Q: What does DFT-PBEsol give for perovskite-type SrTiO3 in which barium replaces 4 of the strontium atoms in 8 formula units (one quasi-random cell, (110) film at +2% biaxial strain, space group Cc, pseudocubic axes a ≤ b, single domain at 0 K and fixed strain) (remark: the same calculation in r2SCAN+rVV10 missed its lab check; for one orientation of the dopants; the cell is polar, so this may be a frozen ferroelectric's response; omits the quantum motion that keeps real SrTiO3 non-polar)?
A: The isotropic average of the static dielectric tensor is 66.8, the static ε_r perpendicular to the film surface is 76.2, the a-axis static dielectric constant is 75.8, the b-axis static dielectric constant is 75.8 and the zero-frequency relative permittivity for E ∥ c is 48.9.

Q: What does r2SCAN+rVV10 give for t-phase Hf0.5Zr0.5O2 (P42/nmc) with 6.25% Er (cation-site basis) and 1.56% compensating O vacancies (O-site basis) (clamped to the polar phase's (001) plane at 0% biaxial strain, in its own lowest orientation, one quasi-random Hf15Zr15Er2O63 cell) (remark: this method missed its lab check; the tetragonal cell is distorted, and is tetragonal only on average; linear only in small fields)?
A: The average clamped static dielectric constant is 40.1, the out-of-plane static permittivity at fixed strain, fourfold axis in plane is 43.8, the lowest principal low-frequency permittivity at constant strain, electronic plus ionic is 20.7, the median principal value of the static relative permittivity tensor, constant strain is 38.2 and the largest principal static relative permittivity ε^S is 61.6.

Q: What does r2SCAN+rVV10 with PBEsol's Born charges and ε∞ give for TiO2 (anatase, 8 f.u.) with Ti partially replaced by 1 Y and 1 Sb (lowest arrangement found, stress-free, space group P1, the ideal anatase cell's axes a ≤ b, single domain at 0 K and fixed strain) (remark: this method missed its lab check; functionals disagree on whether it's polar; the cell is polar, so this may be a frozen ferroelectric's response)?
A: The isotropic average of the static dielectric tensor is 40.2, the a-axis static dielectric constant is 36.5, the b-axis static dielectric constant is 63.8 and the zero-frequency relative permittivity for E ∥ c is 20.5.

Task: estimate the r2SCAN+rVV10 result for Ce-doped polar orthorhombic HfO2 (Pca2₁) with Ce on 6.25% of cation sites ((001) film at +3% biaxial strain, one quasi-random Hf30Ce2O64 cell) (remark: not checked against measurements).
Answer: average clamped static dielectric constant 26.4, through-thickness static dielectric constant at fixed strain 26.7, mean electronic dielectric constant 4.87, ε_a at fixed strain (static, long axis) 21.3, clamped static relative permittivity along b 31.2 and clamped static relative permittivity along the polar axis c 26.7

Q: What does DFT-r2SCAN give for monoclinic P21/c Hf0.5Zr0.5O2 with 6.25% cation-site Sr doping and 3.12% of O sites vacant for charge compensation (clamped to the polar phase's (111) plane at +2% biaxial strain, in its own lowest orientation, one quasi-random Hf15Zr15Sr2O62 cell) (remark: not checked against measurements)?
A: The average clamped static dielectric constant is 20.0, the static relative permittivity perpendicular to the film plane, strain held fixed, long axis inclined about 55° and twofold axis about 55° to the normal, the normal within the obtuse monoclinic angle is 21.0, the mean electronic dielectric constant is 4.71, the lowest principal low-frequency permittivity at constant strain, electronic plus ionic is 16.9, the median principal value of the static relative permittivity tensor, constant strain is 21.2 and the largest principal static relative permittivity ε^S is 21.9.

Q: What does DFT-r2SCAN give for Ce-doped polar orthorhombic ZrO2 (Pca2₁) with Ce on 6.25% of cation sites ((001) film at +1% biaxial strain, one quasi-random Zr30Ce2O64 cell) (remark: not checked against measurements)?
A: The average clamped static dielectric constant is 28.5, the through-thickness static dielectric constant at fixed strain is 30.7, the mean electronic dielectric constant is 5.16, the ε_a at fixed strain (static, long axis) is 23.4, the clamped static relative permittivity along b is 31.5 and the clamped static relative permittivity along the polar axis c is 30.7.

Task: estimate the DFT-HSE06 result for lanthanum- and germanium-doped Pca2_1 ZrO2 with the two dopants on 6.25% and 3.12% of the cation sites respectively and 1.56% of the O sites vacant for charge compensation (stress-free, one quasi-random Zr29La2GeO63 cell) (remark: the polar phase is strongly distorted).
Answer: average clamped static dielectric constant 28.5, ε_a at fixed strain (static, long axis) 24.9, clamped static relative permittivity along b 28.6 and clamped static relative permittivity along the polar axis c 32.1

Q: What does DFT (LDA) give for polar orthorhombic Hf0.5Zr0.5O2 (space group 29) with cation-site Er at 6.25% and compensating O vacancies on 1.56% of the O sublattice (stress-free, one quasi-random Hf15Zr15Er2O63 cell)?
A: The average clamped static dielectric constant is 22.7, the ε_a at fixed strain (static, long axis) is 19.9, the clamped static relative permittivity along b is 24.3 and the clamped static relative permittivity along the polar axis c is 24.0.

Task: estimate the r2SCAN+rVV10 result for t-phase Hf0.5Zr0.5O2 (P42/nmc) with 6.25% Fe (cation-site basis) and 1.56% compensating O vacancies (O-site basis) (stress-free, one quasi-random Hf15Zr15Fe2O63 cell) (remark: this method missed its lab check; the cell is held, and may deform if free; linear only in small fields; functionals disagree widely).
Answer: average clamped static dielectric constant 46.7, lowest principal low-frequency permittivity at constant strain, electronic plus ionic 19.8, median principal value of the static relative permittivity tensor, constant strain 51.9 and largest principal static relative permittivity ε^S 68.5

Task: estimate the DFT-r2SCAN result for tetragonal Hf0.5Zr0.5O2 (P42/nmc) (clamped to the polar phase's (111) plane at -3% biaxial strain, in its own lowest orientation, one quasi-random Hf16Zr16O64 cell) (remark: the same calculation in r2SCAN+rVV10 missed its lab check; the tetragonal cell is distorted, and is tetragonal only on average).
Answer: average clamped static dielectric constant 21.3, static ε^S_33 in the film frame, fourfold axis at ~55° to the film normal 12.6, lowest principal low-frequency permittivity at constant strain, electronic plus ionic 12.3, median principal value of the static relative permittivity tensor, constant strain 17.1 and largest principal static relative permittivity ε^S 34.5

Task: estimate the DFT (LDA) result for polar orthorhombic (Pca21) HfO2 with Ta on 3.12% of the cation sites and N on 1.56% of the anion sites (stress-free, one quasi-random Hf31TaO63N cell).
Answer: average clamped static dielectric constant 21.5, ε_a at fixed strain (static, long axis) 19.3, clamped static relative permittivity along b 23.8 and clamped static relative permittivity along the polar axis c 21.4

Task: estimate the r2SCAN+rVV10 result for P21/c ZrO2 with 37.5% of the cations replaced by Ti (stress-free, one quasi-random Zr20Ti12O64 cell).
Answer: average clamped static dielectric constant 27.3, lowest principal low-frequency permittivity at constant strain, electronic plus ionic 18.5, median principal value of the static relative permittivity tensor, constant strain 26.0 and largest principal static relative permittivity ε^S 37.4